Calculated properties

## magnesium-doped Cu2O with a dopant concentration of 10^18.5 cm⁻³, grown at 1100 °C and anion share 1
r2SCAN results
acceptor level: 0.145 eV

## rhombohedral In2S4Zn, compare: structure
PBEsol against the same structure results
energy in PBEsol above the lower structure in its try's report: 64 meV per atom

## BaH3Li (Pm-3m)
hybrid DFT (HSE06) results
calculated band gap: 3.3 eV

## C8NiW9 (P-6m2)
DFT (r2SCAN) results
energy of formation: -0.1 eV/atom